- PF3 adsorbed on P-precovered Ir(111) with 5.0 P atoms per nm², slab cell with a surface area of 1.61 nm²: rev-vdW-DF2 (remark: the surface itself rearranges; the layer rearranges into a higher form than its reference, and a lower one may exist) shortest bond from adsorbate P to surface Ir 2.17 Å, longest F-P bond length within the adsorbate 1.58 Å